Simulation summary

Fr3Mn2Br7 (space group I4/mmm) was studied in r2SCAN+U+rVV10, where its electron mass (in the ab plane) equals 0.32 m_e and its electron mass (along c) equals 0.73 m_e. Within r2SCAN+rVV10, K3Y2CrSe6 (space group C2/m) is found to have an electron mass (along b) of 3.0 m_e, an electron mass (at 7° from a) of 3.1 m_e and an electron mass (at 7° from the normal to the ab plane) of 5.7 m_e. SrGeSe2 (space group Pmn21) was studied in r2SCAN+rVV10, where its electron mass (along c) equals 0.25 m_e, its electron mass (along a) equals 0.45 m_e and its electron mass (along b) equals 50 m_e. Within r2SCAN+rVV10, C6H18N2O6S2Zn (space group C2/c) is found to have an electron mass (at 2° from a) of 2.0 m_e, an electron mass (along b) of 8.3 m_e and an electron mass (at 2° from the normal to the ab plane) of 12 m_e. Cu3(OH)2F4 (space group P21/c) was studied in r²SCAN, where its electron mass (at 18° from the normal to the ab plane) equals 6.8 m_e, its electron mass (at 18° from a) equals 22 m_e and its electron mass (along b) equals 29 m_e. Within r2SCAN+rVV10, Sb2Se3 (space group C2/m) is found to have an electron mass (at 8° from the normal to the bc plane) of 0.42 m_e and an electron mass (across that direction) of 0.16 m_e. C10H12ClN3O3S (space group Cc) was studied in r2SCAN+rVV10, where its electron mass (along b) equals 6.4 m_e, its electron mass (at 6° from [10−1]) equals 9.3 m_e and its electron mass (at 18° from [101]) equals 24 m_e. Within r2SCAN+rVV10, K2BaPbBi2 (space group Pmc21) is found to have an electron mass (along a) of 0.24 m_e, an electron mass (along c) of 0.80 m_e and an electron mass (along b) of 1.0 m_e. CsSH (space group I4/m) was studied in r2SCAN+rVV10, where its electron mass (in the ab plane) equals 0.47 m_e and its electron mass (along c) equals 1.6 m_e. C11H8Cl2CuN2O (space group P-1) was studied in r2SCAN+rVV10, where its electron mass (at 15° from [1−11]) equals 6.6 m_e, its electron mass (at 10° from [1−1−1]) equals 8.4 m_e and its electron mass (at 22° from [11−1]) equals 39 m_e. Within r2SCAN+U, Sr2VMoO6 (space group Fmm2) is found to have an electron mass (along b) of 0.41 m_e, an electron mass (along a) of 3.5 m_e and an electron mass (along c) of 46 m_e. Cs2Cu2HfSe4 (space group C222) was studied in r2SCAN+rVV10, where its electron mass (along a) equals 0.41 m_e, its electron mass (along c) equals 0.53 m_e and its electron mass (along b) equals 0.84 m_e. HgCdSe2 (space group Cm) was studied in r2SCAN+rVV10, where its electron mass (at 17° from a) equals 0.033 m_e and its electron mass (across that direction) equals 0.032 m_e. Li3YS3 (space group R-3) was studied in r²SCAN, where its electron mass (in the ab plane) equals 0.94 m_e and its electron mass (along c) equals 5.9 m_e. Within r2SCAN+rVV10, K2ScPuS4 (space group P2/m) is found to have an electron mass (along b) of 5.3 m_e and an electron mass (along a) of 8.8 m_e. Within r2SCAN+U, MgV3(P2O7)2 (space group P21/c) is found to have an electron mass (at 6° from a) of 0.56 m_e, an electron mass (along b) of 0.58 m_e and an electron mass (at 6° from the normal to the ab plane) of 0.59 m_e. Within r²SCAN, B2TeO6 (space group P21/c) is found to have an electron mass (at 3° from a) of 0.65 m_e, an electron mass (along b) of 2.2 m_e and an electron mass (at 3° from the normal to the ab plane) of 4.6 m_e. Within r²SCAN, BaGeV2O8 (space group C2/m) is found to have an electron mass (along b) of 1.5 m_e and an electron mass (at 2° from a) of 6.9 m_e. Within r2SCAN+U+rVV10, C6H18N2O10Te2V2 (space group P21/c) is found to have an electron mass (along c) of 6.8 m_e and an electron mass (along b) of 12 m_e. Within r²SCAN, K3Li2HgF9 (space group P-3m1) is found to have an electron mass (in the ab plane) of 3.2 m_e and an electron mass (along c) of 3.5 m_e. CsSrPS4 (space group P21/m) was studied in r2SCAN+rVV10, where its electron mass (along b) equals 0.57 m_e, its electron mass (at 10° from c) equals 0.72 m_e and its electron mass (at 10° from the normal to the bc plane) equals 1.0 m_e. Within r2SCAN+U, Na2Ni3F8 (space group C2/m) is found to have an electron mass (along b) of 13 m_e and an electron mass (along c) of 13 m_e. Within r2SCAN+U, FeCr2Ti3(PO4)6 (space group P1) is found to have an electron mass (at 19° from [1−1−1]) of 18 m_e. NaY(BH4)4 (space group C2221) was studied in r²SCAN, where its electron mass (along a) equals 1.4 m_e, its electron mass (along b) equals 1.4 m_e and its electron mass (along c) equals 3.2 m_e.